Calculated properties

Task: estimate the r²SCAN result for the (0001) surface of CuHf2CS2 [P3m1] (slab: large).
Answer: Ead of F using r²SCAN -1.79 eV

Task: estimate the r²SCAN result for Sn₃Zr₄CuTe₄ (001) [P-42m] (slab: large).
Answer: Ead of F using r²SCAN -1.08 eV

Q: What does r²SCAN give for Cu₂SbTe₂ (100) [Pnma] (slab: large)?
A: The Ead of F using r²SCAN is 0.44 eV.

Q: What does r²SCAN give for AlZnPt₂ (112) [I4/mmm] (slab: large)?
A: The Ead of F using r²SCAN is -0.98 eV.

Task: estimate the r²SCAN result for Al₅Pd₂Co₉Te₂ (001) [I4/mmm] (slab: large).
Answer: Ead of F using r²SCAN 0.66 eV

Task: estimate the r²SCAN result for the (010) surface of Co3WN4 [Pmn21] (slab: large).
Answer: Ead of F using r²SCAN -0.37 eV

Task: estimate the r²SCAN result for GaFe (101) [P4/mmm] (slab: large).
Answer: Ead of F using r²SCAN -0.50 eV

Q: What does r²SCAN give for Au₂Ti₂C (0001) [P-3m1] (slab: large)?
A: The Ead of F using r²SCAN is 0.04 eV.

Q: What does r²SCAN give for the (0001) surface of Pt2Hf7N6 [R-3m] (slab: large)?
A: The Ead of F using r²SCAN is 0.03 eV.

Q: What does r²SCAN give for the (100) surface of NiRu3Pt3 [Pnma]?
A: The Ead of F using r²SCAN is 1.12 eV.

Task: estimate the r²SCAN result for the (103) surface of YCu2Al5 [Immm].
Answer: Ead of F using r²SCAN -1.81 eV

Q: What does r²SCAN give for AuTi (111) [Cmcm]?
A: The Ead of F using r²SCAN is -1.96 eV.

Task: estimate the r²SCAN result for rock salt TaC (100) (slab: large).
Answer: Ead of F using r²SCAN -1.67 eV

Task: estimate the r²SCAN result for the (20-1) surface of Na3Cu4O8 [P-1] (slab: large).
Answer: Ead of F using r²SCAN 1.65 eV

Task: estimate the r²SCAN result for IrTi₃O (130) [Cmcm].
Answer: Ead of F using r²SCAN -2.69 eV

Task: estimate the r²SCAN result for the (001) surface of Mo2Pd [C2/m] (slab: large).
Answer: Ead of F using r²SCAN -0.10 eV